According to ωB97M-V//ωB97X-D3(BJ), the gas-phase dissociation Si(NH2)⁺ → Si⁺ + NH2 (remark: not checked against measurements) has a dissociation energy at 0 K of 5.70 eV. According to r²SCAN, the (H_i + H_i) complex in hexagonal GaN (charge-state-specific ground-state geometry) (remark: not checked against measurements) has a relaxation volume (charge 0) of 5.0 Å³, a slope of the formation energy with tensile biaxial strain in the (001) plane (charge 0) of -109 meV/% and a slope of the formation energy with tensile strain under uniaxial stress along [100] (charge 0) of -37 meV/%. According to ωB97M-V/SMD//B3LYP-D4, the aqueous reaction H2O + Ge(OH)2(OGeH3)2 → GeH3(OH) + Ge(OH)3(OGeH3) (undissociated molecules at 1 mol/L in pure water, no explicit solvent) (remark: checked against only a few measurements) has a Gibbs energy of reaction at 25 °C of -4.8 kJ/mol and an electronic energy of reaction of 15.0 kJ/mol. At the rev-vdW-DF2//r2SCAN+rVV10 level, atomic O on the bare surface of amorphous Al2O3 (areal density of adsorbates: 0.90 nm⁻²) (remark: not checked against measurements; one small patch, and a learned potential made the glass) shows an adsorption energy (negative if bound) of -2.59 eV and an adsorption energy (against half a free O2 molecule) of 0.49 eV. According to r2SCAN+rVV10, (1,3-cyclohexadiene)(methylcyclopentadienyl)iridium adsorbed on bare Ir(111) (non-dissociative adsorption, θ = 0.98 nm⁻²) (remark: partly dissociated, with a bond stretched by over 18%) has a shortest bond from adsorbate Ir to surface Ir of 2.65 Å, a shortest bond from adsorbate C to surface Ir of 2.10 Å, a shortest bond from adsorbate H to surface Ir of 1.85 Å, a largest change in Ir-C bond length on adsorption of 1.199 Å, a largest change in C-H bond length on adsorption of 0.096 Å and a largest change in C-C bond length on adsorption of 0.069 Å. At the rev-vdW-DF2//r2SCAN+rVV10 level, the reaction iPrOH → OiPr* + H* (by O-H scission; iPrOH = isopropanol) on amorphous HfO2 with 6.7 OH/nm² (cell footprint 1.19 nm²) (remark: not checked against measurements; one patch of a glass that a learned potential made) shows a reaction energy (from the separated reactants to the adsorbed products) of -0.91 eV. At the ωB97M-V/SMD//B3LYP-D4 with 12 explicit outer waters level, the aqueous-phase complexation reaction Zr(OH)4(H2O)2 + H2PO2⁻ + H⁺ ⇌ Zr(H2PO2)(OH)3(H2O)2 + H2O (ligand, in any protonation state: hypophosphite) (remark: not checked against measurements, and ωB97M-V/SMD's mean absolute error on binding constants is 1.8 log units) shows a log10 of the equilibrium constant at 25 °C of 10.8 and a standard Gibbs energy of reaction at 25 °C of -61.8 kJ/mol. According to LDA, an uncharged 180° domain wall in an SnS-type monolayer of GeS (started between two rows, two walls per 6 cells) (remark: not checked against measurements; the wall may be at a saddle, and functionals differ widely) has a wall energy (negative if stripes are preferred) of 54.09 meV/Å and a peak polar displacement between the walls as a share of the uniform layer's of 0.79.